r²SCAN+rVV10 run on amorphous InGaZnO4 surface at a coverage of 6.9 OH per nm², surface O atom (bonded to 2 Zn, and to Hf of the adsorbate; 0.2 Å below the adsorbate-free surface's top heavy atom) beside the adsorbed product of the step O-H* + O-HfCl3* → (O)2HfCl2* + HCl (earlier: HfCl4 binds at O-H and loses Cl as HCl), surface coverage 0.86 nm⁻² (remark: one small patch, and a learned potential made the glass; the surface is metastable, as it has a lower form; the product may have lower forms) finished: minimum O–Zn bond length = 1.95 Å, largest bonded O–Zn distance = 1.99 Å, interatomic distance of the O-Hf bond (substrate to adsorbate) = 1.93 Å
r²SCAN+rVV10 run on bare wurtzite ZnO(10-10), surface O atom (bonded to 2 Zn, and to Hf of the adsorbate; 0.6 Å above the adsorbate-free surface's top heavy atom) beside the adsorbed product of the step Hf(NEtMe)4 → Hf(NEtMe)3* + NEtMe*, coverage 0.75 per nm² (remark: the product may have lower forms) finished: minimum O–Zn bond length = 2.04 Å, largest bonded O–Zn distance = 2.11 Å, interatomic distance of the O-Hf bond (substrate to adsorbate) = 1.96 Å